First-principles data

Crystal  Symmetry  Method  Onset of direct absorption at 1 per μm [eV]  Calculated onset above band gap [eV]  Onset of direct absorption at 10 per μm [eV]  Direct absorption at 589 nm [per μm]  Efficiency of an ideal solar cell 0.5 μm thick by direct absorption [%]
Cs3Mo2O6F3  P63/mmc  r2SCAN shifted to the HSE06 gap  5.87  0.16  5.91  0.00  0.0